DFT results

Within r2SCAN, Ag₂Mg₃Sr₄ (C2/m, No. 12) is found to have an average net Bader charge per Sr atom of 1.11 e, an average net Bader charge per Mg atom of 0.12 e and an average net Bader charge per Ag atom of -2.41 e.

Mn₃TaTi₂ (P4/mmm, No. 123) was studied in r2SCAN, where its shear elastic modulus equals 83.6 GPa, its Young's modulus E equals 209 GPa, its negative ratio of transverse to axial strain equals 0.25, its mass per unit volume equals 8.78 g cm⁻³, its bulk modulus equals 138 GPa and its universal elastic anisotropy index equals 0.37.

Within r2SCAN, YScZr2Sb2 (I4mm) is found to have an imaginary part of the interband dielectric function at 0.5 eV of 50, an imaginary part of the interband dielectric function at 0.75 eV of 42, an imaginary part of the interband dielectric function at 1 eV of 20, an imaginary part of the interband dielectric function at 1.25 eV of 17, an imaginary part of the interband dielectric function at 1.5 eV of 17 and an imaginary part of the interband dielectric function at 2 eV of 13.

Ni(H₂PO₂)₂·6H₂O (C2/c, No. 15) was studied in HSE06, where its calculated band gap equals 6.28 eV.

CeS₆Tm₃ (P2₁/m, No. 11) was studied in r2SCAN, where its average net Bader charge per Ce atom equals 1.90 e, its average net Bader charge per Tm atom equals 1.99 e and its average net Bader charge per S atom equals -1.31 e.

Within r2SCAN, HoNiSn (P-62m, No. 189) is found to have a Ho 5d orbital occupancy per atom of 2.3, a centre of gravity of the occupied Ho 5d states with respect to the Fermi energy of -2.41 eV, a Ni 3d orbital occupancy per atom of 8.9, a centre of gravity of the occupied Ni 3d states with respect to the Fermi energy of -1.86 eV, a Sn 5s orbital occupancy per atom of 1.3 and a centre of gravity of the occupied Sn 5s states with respect to the Fermi energy of -7.94 eV.

C₁₄H₂₈N₁₂O₁₀ (P-1, No. 2) was studied in HSE06, where its calculated band gap equals 5.69 eV.

Within r2SCAN+rVV10, Cu2MgGeTe4 (I-42m) is found to have an n-type DOS effective mass of 0.50 mₑ, an effective density of states at the conduction band edge at 300 K of 8.9e+18 cm^-3, an E_CB2 − E_CB1 of 1.13 eV, an effective mass of a hole (m*h) of 0.51 mₑ, a hole DOS mass mdh of 1.2 mₑ and a NV (300 K) of 3.2e+19 cm^-3.

Within HSE06, lithium ditellurite (P2₁/c, No. 14) is found to have a calculated min. direct gap of 4.45 eV, a calculated SOC-corrected band gap of 4.42 eV and a calculated smallest direct gap including spin–orbit coupling (SOC) of 4.42 eV.

Pt7Ge2B2 (Cmmm) was studied in r2SCAN, where its bandwidth of hyperbolic dispersion equals 0.00 eV and its average interband contribution to Im(ε) in the 800–2500 nm range equals 37.

AuCu₄Tb (F-43m, No. 216) was studied in r2SCAN, where its DOS(EF) (with SOC) equals 0.50 per eV per atom.

Within r2SCAN+rVV10 shifted to the HSE06 gap, Y6OsI10 (P-1) is found to have an index of refraction at 589 nm along a principal axis tilted 29° from b of 2.54, a n (λ = 589 nm, E at 41° to a) of 2.82 and an index of refraction at 589 nm for light polarized 18° from the c-axis of 2.91.